| formula | case | theory | remark | solution energy (taking up rock-salt BaO and giving off monoclinic HfO2) [eV per Ba] |
|---|---|---|---|---|
| slab model of the orthorhombic Pca21 HfO2 (001) surface (free-standing, 6 cation layers) | polar axis along c, 1×2 supercell (52 Å²) with 2 OH⁻ adsorbed on the positive surface and 2 H⁺ on the negative surface, 1 Ba substituting for Hf and 1 oxygen vacancy, dopants in the outermost cation layer of the negative polar surface | one-shot HSE06 on r2SCAN+rVV10 orbitals and geometries | not checked against measurements | -2.266 |